We ran r²SCAN+D4, averaged at 300 K on HfZrN2I2 (space group Pmm2) and found that its direction-averaged hole mass is 0.46 m₀.
When KTlBi2S4 (space group Imma) is calculated with r²SCAN+rVV10, averaged at 300 K, the direction-averaged hole mass is 0.19 m₀.
We ran r²SCAN, averaged at 300 K on BaZnInP2 (space group R-3m) and found that its direction-averaged hole mass is 0.274 m₀.
We ran r²SCAN+rVV10, averaged at 300 K on InGaPS (space group P-3m1) and found that its direction-averaged hole mass is 0.41 m₀.
When Zn7Se5Br4 (space group I-4m2) is calculated with r²SCAN+rVV10, averaged at 300 K, the direction-averaged hole mass is 0.87 m₀.
We ran r²SCAN, averaged at 300 K on MgGeO3 (space group R32) and found that its direction-averaged hole mass is 4.15 m₀.
We ran a calculation of effective masses (r²SCAN on HSE06's structure, without spin-orbit coupling) on KLaTiO4 (space group P4/nmm) and found that its direction-averaged hole mass is 8.17 m₀, its m*_DOS,e is 2.37 m₀, its electron effective mass in the lightest direction is 0.60 m₀, its splitting between the lowest and next conduction bands at the conduction band minimum is 0.00 eV, its DOS effective mass md* for holes is 16.29 m₀ and its mh* along the lightest direction is 5.96 m₀.
We ran r²SCAN+rVV10, averaged at 300 K on CrCl2 (space group Pnnm) and found that its direction-averaged hole mass is 11.27 m₀.